{"formula": "PtAu4", "sg": "I4/m", "xc": "DFT-HSE06", "computed electronic band gap [eV]": 0.00}
{"formula": "TaMo4Si3", "sg": "C2/c", "case": "neutral Mo_Si (next to 8 Mo and 2 Si), 32-atom cell, from the pure elements", "xc": "DFT-HSE06", "remark": "doubtful: it includes the strain energy of another functional's geometry", "energy of formation [eV]": 2.82}